Calculations on a Hf atom (in Cl3Hf; bonded to 3 Cl, and to N and 2 O of the surface) of the adsorbed product of the step N-H* + HfCl4 → N-HfCl3* + HCl on amine-functionalized monoclinic HfO₂(001) bearing 3.8 bridging NH₂ and 3.8 bridging OH groups per square nanometer (adsorbed at a surface density of 0.95 × 10¹⁴ per cm²) with r²SCAN ΔSCF on r²SCAN+rVV10 geometries (remark: its lab check passed, but had no case like this; the surface is metastable, as it has a lower form; the product may have lower forms; less sure for a transition metal in a compound) yield a core-level Hf 4f7/2 binding-energy shift (relative to the substrate's own line) of 0.16 eV, an initial-state part of the Hf 4f7/2 shift (relative to the substrate's own line) of 0.06 eV and a final-state (screening) part of the Hf 4f7/2 shift (relative to the substrate's own line) of 0.10 eV.
With r²SCAN ΔSCF on r²SCAN+rVV10 geometries, we obtain for a Hf atom (in C12H16HfN; bonded to N and 10 C, and to O of the surface) of the adsorbed product of the step O-Hf(MeCp)2(OMe)* + NH3 → O-Hf(MeCp)2(NH2)* + MeOH (earlier: Hf(MeCp)2Me(OMe) binds at O-H and loses Me as CH4) on OH-terminated α-cristobalite SiO₂(101) bearing 4.9 single Si–OH groups per square nanometer (adsorbed at a surface density of 0.61 × 10¹⁴ per cm²) (remark: not checked against measurements; the product may have lower forms; less sure for a transition metal in a compound) a core-level Hf 4f7/2 binding-energy shift (relative to Hf bonded to O and 11 C in gaseous Hf(MeCp)2Me(OMe)) of 0.77 eV, an initial-state part of the Hf 4f7/2 shift (relative to Hf bonded to O and 11 C in gaseous Hf(MeCp)2Me(OMe)) of 1.31 eV and a final-state (screening) part of the Hf 4f7/2 shift (relative to Hf bonded to O and 11 C in gaseous Hf(MeCp)2Me(OMe)) of -0.54 eV.
Calculations on a Hf atom (in C9H24HfN3; bonded to 3 N, and to 3 O of the surface) of the adsorbed product of the step Hf(NEtMe)4 → Hf(NEtMe)3* + NEtMe* on Al₂O₃(0001) (α phase, clean surface) (adsorbed at a surface density of 0.73 × 10¹⁴ per cm²) with HSE06 ΔSCF on r²SCAN+rVV10 geometries (remark: not checked against measurements; the product may have lower forms; less sure, as electrons probably drifted into a level that the hole pulls down; less sure for a transition metal in a compound) yield a core-level Hf 4f7/2 binding-energy shift (relative to Hf bonded to 4 N in gaseous Hf(NEtMe)4) of 1.55 eV.